When Ga5InAl2As7Sb (space group Pm) (-1% uniaxial strain along [001]) is calculated with r²SCAN, the energy relative to the unstrained cell is 0.940 meV/atom and the uniaxial stress, positive in tension is -1.213 GPa.